Calculated properties

formula & case & theory & remark & XPS chemical shift of Hf 4f7/2 from the substrate component [eV] \\
\hline
clean m-HfO₂(001) & surface Hf atom (bonded to 5 O, and to Cl of the adsorbate; 0.9 Å below the adsorbate-free surface's top heavy atom; one of 2 alike) beside intact adsorbed SiCl4, adsorption density 0.95 nm⁻² & PBEsol ΔSCF on r²SCAN+rVV10 geometries & its lab check passed, but had no case like this; the surface is metastable, as it has a lower form; at best metastable, as a reacted form is lower; less sure for a transition metal in a compound & 0.12 \\